Calculated properties

We ran SG4 on Zn3Ge3P3Sb2As (space group Cm) and found that its density of states within about 0.4 eV of the Fermi level is 0.080 states/eV per atom and its energy of mixing from ZnGePAs and ZnGePSb in the R3m structure is -0.473 meV/atom. We ran PBEsol on ZrTi3Au4Al4 (space group C2/m) and found that its density of states within about 0.4 eV of the Fermi level is 0.797 states/eV per atom, its shear modulus (Hill average) is 58.67 GPa, its Young's modulus (Hill average) is 154.6 GPa, its highest zone-centre vibration of the computed cell is 338.3 cm⁻¹, its Poisson's ratio (Hill average) is 0.317 and its longitudinal speed of sound in a polycrystal is 4.802 km/s. We ran PBEsol on ZrTaSi2 (space group Pmc21) and found that its density of states within about 0.4 eV of the Fermi level is 0.446 states/eV per atom, its shear modulus (Hill average) is 101.8 GPa, its Young's modulus (Hill average) is 257.0 GPa, its highest zone-centre vibration of the computed cell is 439.7 cm⁻¹, its Poisson's ratio (Hill average) is 0.263 and its longitudinal speed of sound in a polycrystal is 6.099 km/s. We ran HSE06 on Ti3C2Ge (space group P63/mmc) (+1.6% biaxial strain parallel to (0001)) and found that its density of states within about 0.4 eV of the Fermi level is 0.264 states/eV per atom. When AgAu3SnSb (space group Pmm2) is calculated with rMS-RPBEl, the density of states within about 0.4 eV of the Fermi level is 0.321 states/eV per atom. When V6Mn4CoPd (space group I4/mmm) is calculated with LDA, the density of states within about 0.4 eV of the Fermi level is 0.958 states/eV per atom, the spin polarisation near the Fermi level is 1.42 % and the largest spin moment on one atom is 0.645 μB. When La3Y3Zn3AlTl2 (space group Imm2) is calculated with vdW-DF, the density of states within about 0.4 eV of the Fermi level is 0.831 states/eV per atom. When Ba2NiGe (space group Cm) is calculated with HSEsol, the density of states within about 0.4 eV of the Fermi level is 0.514 states/eV per atom. When Al2Pt (space group I4/mcm) is calculated with HISS, the density of states within about 0.4 eV of the Fermi level is 0.321 states/eV per atom. We ran PBEsol on Lu2InSn3O6 (space group C2/m) (-2% biaxial strain parallel to (010)) and found that its density of states within about 0.4 eV of the Fermi level is 0.132 states/eV per atom and its mean in-plane stress, positive in tension is -4.697 GPa. When Ca3YPt4Cd2 (space group C2) is calculated with r2SCAN+SOC, the density of states within about 0.4 eV of the Fermi level is 0.413 states/eV per atom. When Ti3CuRh2 (space group P4/mmm) is calculated with LDA, the density of states within about 0.4 eV of the Fermi level is 1.185 states/eV per atom.